Within GGA-PBE, TiSiC2 (#186) is found to have a me* of 0.71 mₑ.